First-principles data

[RPBE//r²SCAN+rVV10] α-cristobalite SiO2(101) with 4.9 single silanols per nm², reaction O-Hf(OMe)3* → O-HfH(OMe)2* + H2C=O (β-hydride elimination; following O-H* + Hf(OMe)4 → O-Hf(OMe)3* + MeOH; the grafted Hf is bonded to one O and one OH of the surface), 1.63 nm² cell (remark: not checked against measurements; the saddle may be that of another motion): E_act = 2.55 eV, reverse reaction barrier relative to the adsorbed product state = 0.17 eV, energetic span δE, max(Ej − Ei) with state j after state i, desorption included = 2.62 eV
[ωB97M-V//r²SCAN+rVV10] H-terminated Si(111) with one H per top-layer Si atom, etch step (*Si)SiCl3 + HCl(g) → *SiH + SiCl4(g) (HCl breaking the last Si-Si back bond), 1.15 nm² supercell (remark: r2SCAN+rVV10 missed its lab check on barriers): intrinsic barrier from the adsorbed state = 2.41 eV, ETS − E_separated reactants = 2.21 eV, activation energy of the reverse reaction, measured from the adsorbed products = 2.87 eV, highest overall barrier between any state and a later state, with the desorption step counted = 2.41 eV
[r²SCAN+rVV10] β-Si3N4(0001) with 6.0 OH/nm² and 6.0 NH/nm², reaction O-H* + HfCp2Me2 → O-Hf(C5H5)2Me* + CH4 (HfCp2Me2 = bis(cyclopentadienyl)dimethylhafnium), surface cell area 1.50 nm² (remark: this method missed its lab check on barriers; the slab has a lower form): transition-state energy relative to the adsorbed state = 0.45 eV, energy of the transition state with respect to the separated reactants = -0.25 eV
[rev-vdW-DF2//r²SCAN+rVV10] bare TiN(100) slab, reaction SiMe3(NMe2) → C5H14NSi* + H* (by C-H scission, with the H going to the surface's N; SiMe3(NMe2) = (dimethylamino)trimethylsilane), surface cell area 1.16 nm² (remark: r2SCAN+rVV10 missed its lab check on barriers): transition-state energy relative to the adsorbed state = 1.11 eV, energy of the transition state with respect to the separated reactants = 0.13 eV
[HSE06-D3(BJ)//r²SCAN+rVV10] clean (111) surface of Cu2O, ligand transfer O* + SOCl2 → O-SOCl* + Cl*, which hands Cl to a top Cu atom (originally bonded to 1 O), 1.24 nm² supercell (remark: not checked against measurements; a higher saddle may lie on the way; a lower path may exist; its electronic state is in doubt; the path was followed in a higher electronic state; the saddle covers only a later part of the step; the saddle may be that of another motion): activation barrier relative to the initial state = 0.11 eV
[r²SCAN+rVV10] bare tetragonal SrTiO3(001), SrO-ended, etch step SF4(g) → F (on 2 Sr) + F (on 3 Sr and 1 Ti) + SF2 (on 2 O and 2 Sr) (SF4 breaking its S-F bond), 1.21 nm² cell (remark: not checked against measurements; the path starts from an adduct; the saddle covers only a later part of the step): activation barrier relative to the initial state = 0.02 eV, ETS − E_separated reactants = -2.88 eV
[r²SCAN+rVV10] pristine Cu(111), reaction HfCl4 → HfCl3* + Cl* at a full inhibitor layer of acetylacetone (enol) (bound by Hacac → C5H7O2* + ½ H2; 2.7 per nm²), less one molecule per cell,, surface cell area 1.48 nm² (remark: not checked against measurements; its electronic state is in doubt): transition-state energy relative to the adsorbed state = 0.96 eV
[optB88-vdW//r²SCAN+rVV10] amorphous HfO2 with 6.7 OH/nm², reaction benzotriazole → C6H4N3* + H* (by N-H scission), surface cell area 1.19 nm² (remark: r2SCAN+rVV10 missed its lab check on barriers; one patch of a glass that a learned potential made): transition-state energy relative to the adsorbed state = 0.17 eV, energy of the transition state with respect to the separated reactants = -1.45 eV
[optB88-vdW//r²SCAN+rVV10] amorphous MoO3 with 4.1 OH per nm² (a model of molybdenum's native oxide), reaction O-H* + MoO2(acac)2 → O-MoO2(acac)* + Hacac (MoO2(acac)2 = bis(acetylacetonato)dioxomolybdenum), 1.46 nm² cell (remark: r2SCAN+rVV10 missed its lab check on barriers; from a constrained structure, not a true saddle; one patch of a glass that a learned potential made): transition-state energy relative to the adsorbed state = 1.77 eV, energy of the transition state with respect to the separated reactants = -0.16 eV
[rev-vdW-DF2//r²SCAN+rVV10] Si0.5Ge0.5(100)-(2×1), with one F on each dimer atom, etch step (*Ge)(*Si)SiF2 + HF(g) → (*Si)SiF3 + *GeH (HF breaking the Si-Ge back bond; once the site has reacted with 1 F2), at a site where one Si atom starts bonded to F at 1.59, F at 1.59, Si at 2.34, Ge at 2.38 Å, 1.22 nm² cell (remark: r2SCAN+rVV10 missed its lab check on barriers; one random arrangement of the alloy): intrinsic barrier from the adsorbed state = 1.40 eV, ETS − E_separated reactants = 0.95 eV, Eb,rev = 1.81 eV
[ωB97M-V//r²SCAN+rVV10] 4H-SiC(0001), with one OH on each top Si atom, reaction Mo(CO)6 → Mo(CO)5* + CO, 0.98 nm² cell (remark: r2SCAN+rVV10 missed its lab check on barriers; on the hexagonally stacked one of this polytype's two terraces): transition-state energy relative to the adsorbed state = 1.36 eV, energy of the transition state with respect to the separated reactants = 0.91 eV
[HSE06-D3(BJ)//r²SCAN+rVV10] GaN(0001) surface with spectator H adatoms away from the reaction site, reaction OH* + H* → O* + H2(g) (elimination from an adsorbed fragment; the group's H leaves with the other site's H) at two neighbouring top atoms (Ga-OH and Ga-H), 3/4 ML H, 1.05 nm² supercell (remark: not checked against measurements; the surface rearranged as it relaxed): E_act = 1.55 eV, reverse reaction barrier relative to the adsorbed product state = 0.28 eV